Computed values

r2SCAN+rVV10 gives Zr single atom on a free-standing 1H-WS2 monolayer with a single O-for-S substitution in the top S layer (at its adsorption site for approach from above, sheet supercell of 81 atoms) a highest occupied molecular orbital (HOMO) energy with respect to the vacuum on the atom's side of the sheet of -4.13 eV and an energy of the lowest unoccupied state referenced to the atom-side vacuum level of -3.69 eV.
r2SCAN+rVV10 gives one Hf atom on free-standing monolayer 1H-MoS2 with O in place of both S atoms of one column (where it lands, in a periodic sheet of 81 atoms) a highest occupied molecular orbital (HOMO) energy with respect to the vacuum on the atom's side of the sheet of -5.40 eV and an energy of the lowest unoccupied state referenced to the atom-side vacuum level of -4.15 eV.
HSE06+rVV10 on r2SCAN+rVV10 geometries predicts that single Ca atom on freestanding 1T-PtSe2 monolayer with one Se vacancy in the top Se layer (at its adsorption site for approach from above, sheet supercell of 47 atoms) has a highest occupied molecular orbital (HOMO) energy with respect to the vacuum on the atom's side of the sheet of -5.30 eV and an energy of the lowest unoccupied state referenced to the atom-side vacuum level of -4.35 eV.
HSE06+rVV10 on r2SCAN+rVV10 geometries gives single Zr atom on a pristine 2D GaSe sheet, one monolayer thick and freestanding (adsorbed state, 64-atom supercell of the sheet) a highest occupied molecular orbital (HOMO) energy with respect to the vacuum on the atom's side of the sheet of -6.02 eV and an energy of the lowest unoccupied state referenced to the atom-side vacuum level of -4.03 eV.
r2SCAN+rVV10 predicts that single Zn atom on freestanding monolayer 1H-MoTe2 with a V_Mo defect (adsorbed state, 62-atom supercell of the sheet) has a highest occupied molecular orbital (HOMO) energy with respect to the vacuum on the atom's side of the sheet of -4.71 eV and an energy of the lowest unoccupied state referenced to the atom-side vacuum level of -4.24 eV.
HSE06+rVV10 on r2SCAN+rVV10 geometries predicts that isolated Hf atom on substrate-free 1H-MoSe2 single layer with two side-by-side through-thickness Se divacancies (adsorbed state, 77-atom supercell of the sheet) has a highest occupied molecular orbital (HOMO) energy with respect to the vacuum on the atom's side of the sheet of -5.32 eV and an energy of the lowest unoccupied state referenced to the atom-side vacuum level of -4.48 eV.
HSE06+rVV10 on r2SCAN+rVV10 geometries predicts that one Ta atom on free-standing pristine monolayer h-BN, at 6% biaxial tension (where it lands, in a periodic sheet of 72 atoms) has a highest occupied molecular orbital (HOMO) energy with respect to the vacuum on the atom's side of the sheet of -4.45 eV and an energy of the lowest unoccupied state referenced to the atom-side vacuum level of -2.53 eV.